Simulation summary

According to r2SCAN with HSE06 band edges, a NbTi/a-HfSiO4 stack (remark: a learned potential made the glass; doubtful) has a Schottky barrier Φp of 4.764 eV.
According to r2SCAN+rVV10, Pm-3m HoRh(110) on P-43m Cu3TaSe4(110) has a minimum distance across the interface d_min of 2.50 Å and an interfacial dipole of 0.10 eV.
At the r2SCAN with HSE06 band edges level, a film of Au5Sn on GaN(0001) (remark: this method failed its lab check) shows a Schottky barrier Φn of 0.79 eV and a Schottky barrier Φp of 2.36 eV.
At the r2SCAN meta-GGA level, a film of W on α-Ga2O3(0001) shows an interfacial energy σ of 1.88 J m-2.
At the r2SCAN with HSE06 band edges level, a film of YGa on CdTe(001) (remark: this method failed its lab check) shows a Schottky barrier Φn of 0.41 eV and a Schottky barrier Φp of 0.83 eV.
According to r2SCAN+rVV10, CuPd(110) on ZnTiO3(0001) (ilmenite structure) has a film–substrate separation of 1.90 Å.
At the HSE06 + spin-orbit coupling level, a Mg0.625Hg0.375Te/Mg0.4375Cd0.5625Te heterostructure, (001) orientation, at the in-plane lattice constant of CdTe shows an Ec(Cd0.5625Mg0.4375Te) - Ec(Hg0.375Mg0.625Te) of 0.413 eV, an Ev(Hg0.375Mg0.625Te) - Ev(Cd0.5625Mg0.4375Te) of 0.110 eV, a theoretical energy gap of Mg0.625Hg0.375Te of 1.418 eV and a theoretical energy gap of Mg0.4375Cd0.5625Te of 1.941 eV.
At the r2SCAN+rVV10 with HSE06 band edges level, P63/m Ba4Ta2O9(10-12) on Pnma Mg2SiO4(100) shows an Ev(Ba4Ta2O9) - Ev(Mg2SiO4) of 0.67 eV and an Ec(Ba4Ta2O9) - Ec(Mg2SiO4) of -0.51 eV.
At the r2SCAN+rVV10 with HSE06 band edges level, P4/mmm TaRu(101) on P42/m PdS(001) (remark: this method failed a lab check: a barrier's change between two metals on one substrate) shows a Schottky barrier Φn of -0.19 eV and a Schottky barrier Φp of 1.08 eV.
According to r2SCAN meta-GGA, a crystalline Mo3TaN4/a-ZrO2 stack, interfacial oxygen 2 nm⁻² (remark: a learned potential made the glass; this method failed its lab check) has an effective gate work function φm,eff of 4.199 eV.
At the r2SCAN with HSE06 band edges level, a film of VP4 on In2AsP(001) (remark: this method failed its lab check) shows a Schottky barrier Φn of 0.04 eV and a Schottky barrier Φp of 0.71 eV.
According to r2SCAN+rVV10, monoclinic NbSb2(001)/orthorhombic SrZnO2(100) has a minimum distance across the interface d_min of 1.81 Å and an interfacial dipole of 0.90 eV.
According to r2SCAN+rVV10, the Re(0001)/Mo2N(100) (anti-anatase type) interface has an ideal work of separation of 4.29 J m-2, a work of adhesion (limited to the metal's work of cohesion) of 4.29 J m-2, an equilibrium contact angle of 70 degrees and a film–substrate separation of 2.15 Å.
At the r2SCAN+rVV10 level, hexagonal Sc5Si3(10-10)/cubic MgTe2(110) (remark: this method failed a lab check: work of separation) shows an ideal work of separation of 2.13 J m-2.
According to r2SCAN+rVV10 with HSE06 band edges, P63/mmc MoS2(0001) on R3m InSe(0001) has an Ev(MoS2) - Ev(InSe) of 0.16 eV and an Ec(MoS2) - Ec(InSe) of 0.48 eV.
According to r2SCAN with HSE06 band edges, ScPd3 on ZnS(110) (remark: this method failed its lab check) has a Schottky barrier Φn of 1.10 eV and a Schottky barrier Φp of 2.25 eV.